DFT results

r2SCAN+rVV10 run on single W adatom on Ru(0001) with 0.25 ML Cu substituted into the top layer (remark: the slab's magnetism may be an artefact; the added element's arrangement is assumed) finished: nearest-neighbour distance to Ru at the saddle point for the most facile hop = 2.19 Å, height above the topmost atom of the clean surface at the saddle point of the lowest-barrier hop = 1.49 Å, Bader charge at the saddle point for the most favorable hop = 0.49 e, adatom spin moment magnitude (Hirshfeld) at the lowest-barrier hopping saddle point = 0.05 Bohr magnetons